DFT results

r²SCAN+rVV10 gives amorphous Sn38Zn32In30 oxide (remark: a learned potential made the glass) a volumetric mass density of 6.484 g/cm3, an elastic modulus of 113.166 GPa, a cation coordination number (mean) of 5.370, a mean bond length ⟨d⟩ of 2.079 Å and a formation energy E_f of -1.722 eV atom⁻¹. DFT (r2SCAN) predicts that amorphous Zn53In47 oxide (remark: a learned potential made the glass) has a low-frequency dielectric constant of 14.412. DFT (r2SCAN) predicts that amorphous Si41Sc22Ta21La16 oxynitride with 9% N (remark: a learned potential made the glass) has an energy of formation of -3.037 eV atom⁻¹. r²SCAN+rVV10 gives As45S55 glass (at.%) (remark: a learned potential made the glass) a volumetric mass density of 3.222 g/cm3, an elastic modulus of 15.643 GPa, an average coordination number Z of 2.443, a mean bond length ⟨d⟩ of 2.304 Å and a formation energy E_f of -0.057 eV atom⁻¹. hybrid DFT (HSE06) predicts that a P-on-O substitution (PO) in O66.67Ge33.33 glass (remark: this method failed its lab check; a learned potential made the glass) has a SD of the (+1/0) level above E_V over sites of 0.43 eV, a SD of the (0/-1) level above E_V over sites of 0.50 eV and a SD of the (+1/-1) level above E_V over sites of 0.31 eV. r²SCAN+rVV10 gives amorphous In37Hf25Ga20Zn18 oxide (remark: a learned potential made the glass; this method failed its lab check; its conductivities tend to be low) an AF thermal conductivity at 600 K of 0.886 W/m·K. r²SCAN+rVV10 gives amorphous Hf51Nb31Y18 oxide (remark: a learned potential made the glass) a harmonic phonon specific heat at 100 K of 0.142 J/g·K, a harmonic phonon specific heat at 150 K of 0.214 J/g·K, a harmonic phonon specific heat at 200 K of 0.270 J/g·K, a harmonic phonon specific heat at 250 K of 0.311 J/g·K, a harmonic phonon specific heat at room temperature of 0.342 J/g·K and a harmonic phonon specific heat at 400 K of 0.381 J/g·K. r²SCAN+rVV10 predicts that (In2O3)0.477(SiO2)0.328(Ga2O3)0.086(WO3)0.109 glass (remark: a learned potential made the glass) has a harmonic phonon specific heat at 100 K of 0.175 J/g·K, a harmonic phonon specific heat at 150 K of 0.255 J/g·K, a harmonic phonon specific heat at 200 K of 0.317 J/g·K, a harmonic phonon specific heat at 250 K of 0.364 J/g·K, a harmonic phonon specific heat at room temperature of 0.401 J/g·K and a harmonic phonon specific heat at 400 K of 0.449 J/g·K. DFT (r2SCAN) gives amorphous Fe72B16Cr6Si6 (remark: a learned potential made the glass) a harmonic phonon specific heat at 100 K of 0.236 J/g·K, a harmonic phonon specific heat at 150 K of 0.339 J/g·K, a harmonic phonon specific heat at 200 K of 0.400 J/g·K, a harmonic phonon specific heat at 250 K of 0.438 J/g·K, a harmonic phonon specific heat at room temperature of 0.463 J/g·K and a harmonic phonon specific heat at 400 K of 0.491 J/g·K. hybrid DFT (HSE06) gives an Y-on-Si substitution (YSi) in O66.67Si33.33 glass (site-averaged) (remark: this method failed its lab check; a learned potential made the glass; HSE06 spreads holes too much in silica) an acceptor ionization energy (−/0) of 2.47 eV and a (−/0) level's depth below the conduction band minimum of 5.02 eV. r²SCAN with HSE06's shift predicts that amorphous Hf67Sr24Zr9 oxide (remark: a learned potential made the glass) has a calculated Tauc gap of 5.534 eV and an index of refraction (n) for 633 nm light of 1.988. hybrid DFT (HSE06) predicts that an O self-interstitial (O_i) in O60In40 glass (site-averaged) (remark: this method missed its lab check; a learned potential made the glass; only 2 of 6 sites gave a value) has a vertical trap level above the valence band edge for q = 0 → +1 of -0.23 eV, a vertical (Franck–Condon) 0 → +1 transition level below the CBM of 2.39 eV, a vertical trap level above the valence band edge for q = -1 → -2 of 3.29 eV and a vertical (Franck–Condon) -1 → -2 transition level below the CBM of -1.13 eV.